{"compound": "Cu3Zn2Al", "space_group": "Cmmm", "system": "on the lattice of Au3Zn2Al", "method": "PBEsol", "calculated bandgap energy [eV]": 0.00}
{"compound": "chalcopyrite AlGaN2", "system": "(001)-plane biaxial strain: -1.5%", "method": "HSE06", "calculated bandgap energy [eV]": 4.39}
{"compound": "TiZrGe2O8", "space_group": "Immm, #71", "method": "HSE06", "calculated bandgap energy [eV]": 3.15}
{"compound": "Be2Hg2Zn3Te7", "space_group": "R3m", "method": "r2SCAN+rVV10", "calculated bandgap energy [eV]": 0.95}
{"compound": "InHgRbBr6", "space_group": "P312, #149", "system": "in the unit cell of CsHgInBr6", "method": "rVV10", "remark": "doubtful: a control may not isolate what it is meant to, or may not be quite as described", "calculated bandgap energy [eV]": 1.96}
{"compound": "Al3InN4", "space_group": "P3m1, #156", "method": "HSE06", "calculated bandgap energy [eV]": 2.59}
{"compound": "Zn5MgS4Se2", "space_group": "P3m1, #156", "system": "(0001)-plane biaxial strain: +1%", "method": "HSE06", "calculated bandgap energy [eV]": 2.76}
{"compound": "GaO", "space_group": "Immm, #71", "system": "external pressure of 2 GPa", "method": "evGW0@r2SCAN", "calculated bandgap energy [eV]": 3.94}
{"compound": "CdSr2O3", "space_group": "P-3m1, #164", "method": "PBEsol", "calculated bandgap energy [eV]": 2.19}
{"compound": "hexagonal diamond Si", "system": "(11-20)-plane biaxial strain: +2%", "method": "QSGW", "calculated bandgap energy [eV]": 0.92, "measured": "unstrained Si (4H, P63/mmc): optical gap 1.2 eV (single crystal)"}
{"compound": "Mg3Cd2STe4", "space_group": "R3m, #160", "method": "HSE06", "calculated bandgap energy [eV]": 1.60}
{"compound": "Ga2Au2Ba", "space_group": "I4/mmm, #139", "system": "uniaxial ε_[001] = +2.25%, ε_⊥ = 0", "method": "HSE12", "calculated bandgap energy [eV]": 0.00}